1. interstitial H near the interface of Al2O3 on Al0.25Ga0.75N(0001), 4.6 Å into the Al0.25Ga0.75N from interface 1, the Ga face, (0001), of Al0.25Ga0.75N against Al2O3, bonded to 1 N at charge +1, bonded to 1 Al + 2 Ga at charge -1: DFT (r2SCAN) (remark: one site in one model; one charge is only metastable; the H stays a proton, with its electrons on the stack's own atoms; the same calculation in HSE06 missed its lab check) thermodynamic charge transition level ε(+1/0) referenced to the Al$_{0.25}$Ga$_{0.75}$N valence band maximum 3.11 eV
2. H_i at the Si$_{3}$N$_{4}$/Al$_{0.25}$Ga$_{0.75}$N interface for both polarities of Al$_{0.25}$Ga$_{0.75}$N, interface 2: Si$_{3}$N$_{4}$ on the (000$\bar{1}$) N-terminated face of Al$_{0.25}$Ga$_{0.75}$N, site 5.8 Å into the Al$_{0.25}$Ga$_{0.75}$N, bonded to 1 N at q = +1, to 3 Al at q = -1: HISS (remark: one site in one model; a metastable level in HSE06; the H stays a proton, with its electrons on the stack's own atoms; its depth differs with its charge; the same calculation in HSE06 missed its lab check) thermodynamic charge transition level ε(0/-1) referenced to the Al$_{0.25}$Ga$_{0.75}$N valence band maximum 2.29 eV